{"compound": "Hf2Nb2Zn", "space_group": "I4/mmm", "method": "HSEsol", "calculated band gap Eg [eV]": 0.00}
{"compound": "RbAuZnS2", "space_group": "C2/m", "system": "As substituting for S, 1 in 12", "method": "r2SCAN+D3(BJ)-ATM", "substitutional energy [eV]": 2.33}
{"compound": "V8Mo", "space_group": "I4/mmm", "method": "HSE06", "remark": "doubtful: it includes the strain energy of another functional's geometry", "heat of formation [eV atom⁻¹]": -0.04}
{"compound": "Fe4Te3SeS4", "space_group": "Cm", "method": "mBEEF", "mean density of states in a window of roughly ±0.4 eV centred on EF [states/eV per atom]": 0.423, "mixing enthalpy with respect to P2/m FeSeS and P2/m FeTeS [meV/atom]": 21.07}